Q: What does DFT (r2SCAN) give for MnFe4C3 (Cmcm)?
A: The density ρ is 6.96 g cm⁻³, the energy above the lowest-energy combination of other phases is 273 meV per atom, the atomization energy per atom is 5.33 eV atom⁻¹ and the density of states at the Fermi level is 0.58 per eV per atom.

Q: What does DFT (r2SCAN) give for tetragonal Li2CuAsS4 (I-4)?
A: The V/N is 20 A^3/atom.

Q: What does DFT (r2SCAN) give for hexagonal intermetallic Hf2Nb2Cu3 (P6/mmm) (nonmagnetic calculation)?
A: The theoretical Eg is 0.0 eV.

Task: estimate the r²SCAN+rVV10 result for tetragonal calcium lead telluride Ca2PbTe3 (I4/mmm).
Answer: magnetization M 0.0 μB per atom

Task: estimate the DFT (r2SCAN) result for orthorhombic magnesium metaborate (Cmce).
Answer: magnetization M 0.0 μB per atom

Task: estimate the HSEsol result for monoclinic lithium mercury sulfide Li4HgS3 (C2/m).
Answer: magnetization M 0.0 μB per atom

Q: What does an optimally tuned hybrid with spin-orbit coupling give for orthorhombic ordered Ba0.5Ca0.5Ga2O4 (Imm2)?
A: The theoretical Eg is 6.0 eV.

Q: What does DFT (r2SCAN) give for tetragonal intermetallic PuCuHg (P4/mmm)?
A: The theoretical Eg is 0.0 eV.

Task: estimate the DFT (r2SCAN) result for trigonal rhodium gallium boride Rh2GaB (P-3m1).
Answer: magnetization M 0.0 μB per atom

Task: estimate the r²SCAN+rVV10 result for triclinic ScAs3S6 (P1).
Answer: magnetization M 0.0 μB per atom

Q: What does DFT (r2SCAN) give for hexagonal cobalt hafnium germanide Co2HfGe (P6_3/mmc)?
A: The bulk modulus B0 is 161 GPa.

Q: What does r²SCAN+rVV10 give for orthorhombic strontium yttrium aluminum oxide Sr2YAlO5 (Pbcm)?
A: The magnetization M is 0.0 μB per atom.